DFT results

Bi₂Te₃ in Pnma, no. 62 by PET-OMAD-S+D3(BJ) (machine-learned potential) → maximum zone-centre vibrational frequency of the computational cell 139.6 cm-1
TaV7W2Cr2 in I4mm by SevenNet-0 (machine-learned potential) → maximum zone-centre vibrational frequency of the computational cell 241.1 cm-1, ΔE_mix vs. P4/mmm Ta₄WCr and P4/mmm V₄WCr 22.70 meV atom⁻¹
ScGe₂SbSe₂S₃ in Cm, no. 8 by PET-OMat-S (machine-learned potential) → maximum zone-centre vibrational frequency of the computational cell 288.3 cm-1
K2NiF4-type Rb₂MnF₄ by r2SCAN meta-GGA → maximum zone-centre vibrational frequency of the computational cell 469.9 cm-1
BaSrSeSO₈ in P3m1, no. 156 by DFT (PBEsol) → maximum zone-centre vibrational frequency of the computational cell 1140 cm-1
MgZnCdSe₂Te in Cm, no. 8 by HSE06 hybrid DFT → maximum zone-centre vibrational frequency of the computational cell 311.5 cm-1, ΔE_mix vs. P3m1 MgZn₂Se₂Te and P3m1 MgCd₂Se₂Te 0.778 meV atom⁻¹
NbOI₂ in C2, no. 5 by r²SCAN+D3(BJ) → maximum zone-centre vibrational frequency of the computational cell 474.8 cm-1
MgCd₂SeTe₂ in Imm2, no. 44 by DFT (PBEsol) → maximum zone-centre vibrational frequency of the computational cell 263.0 cm-1
InSe in C2/m by r²SCAN+D3(BJ) → maximum zone-centre vibrational frequency of the computational cell 233.1 cm-1
Zr2CuPdAl2 in C2/m by EAM (force field) → maximum zone-centre vibrational frequency of the computational cell 387.1 cm-1, ΔE_mix vs. Imma ZrCuAl and Imma ZrPdAl 0.504 meV atom⁻¹
Tl₂TeSeO₆F₂ in Pm, no. 6 by SevenNet-l3i5+D3(BJ) (machine-learned potential) → maximum zone-centre vibrational frequency of the computational cell 750.6 cm-1
TiRhNi₂ in P4/mmm, no. 123 by MACE-MPA-0 (machine-learned potential) → maximum zone-centre vibrational frequency of the computational cell 261.9 cm-1
Ti3GeO8 in P-4m2 by DFT (PBEsol) → maximum zone-centre vibrational frequency of the computational cell 1015 cm-1
Zn₆Ta₃VO₁₆ in Cm, no. 8 by r2SCAN meta-GGA → maximum zone-centre vibrational frequency of the computational cell 876.0 cm-1, ΔE_mix vs. Cmce Zn₃V₂O₈ and Cmce Zn₃Ta₂O₈ -0.359 meV atom⁻¹
In₃Ga₃Se₂STe₃ in P1, no. 1 by HSE06+D3 → maximum zone-centre vibrational frequency of the computational cell 303.0 cm-1, ΔE_mix vs. Cm InGaSeTe and Cm InGaSTe -0.240 meV atom⁻¹
CsRbAgCl₇ in I-4m2, no. 119 by r²SCAN+D4 → maximum zone-centre vibrational frequency of the computational cell 355.6 cm-1
Cs₂Hg₂Br₂I₃Cl in Pm, no. 6 by r2SCAN meta-GGA → maximum zone-centre vibrational frequency of the computational cell 239.4 cm-1
R-Nb2O5 in C2/m by HSE06+D3(BJ) → maximum zone-centre vibrational frequency of the computational cell 920.8 cm-1
CsPbSb in P3m1 by PET-MAD-S 1.6 (machine-learned potential) → maximum zone-centre vibrational frequency of the computational cell 134.8 cm-1
AgCuIn₂S₄ in I-4, no. 82 by DFT (PBEsol) → maximum zone-centre vibrational frequency of the computational cell 315.4 cm-1
Ca₂ThTe₃S in Amm2, no. 38 by r²SCAN+D3(BJ)-ATM → maximum zone-centre vibrational frequency of the computational cell 230.3 cm-1, ΔE_mix vs. Cmmm Ca₂ThTe₄ and Cmmm Ca₂ThS₄ 5.681 meV atom⁻¹
Sr2IrNiO6 in Fm-3m by HSE06 hybrid DFT → maximum zone-centre vibrational frequency of the computational cell 821.0 cm-1, largest local magnetic moment (spin contribution) 1.792 μB
Al₃AsTe₂ in C2/m, no. 12 by PET-MAD-S 1.6 (machine-learned potential) → maximum zone-centre vibrational frequency of the computational cell 320.7 cm-1
SnGe₃Se₂STe in Pm, no. 6 by rVV10 → maximum zone-centre vibrational frequency of the computational cell 254.8 cm-1, ΔE_mix vs. Pm SnGe₃Se₃Te and Pm SnGe₃S₃Te 3.699 meV atom⁻¹, orientationally averaged effective hole mass (harmonic average) 0.618 m₀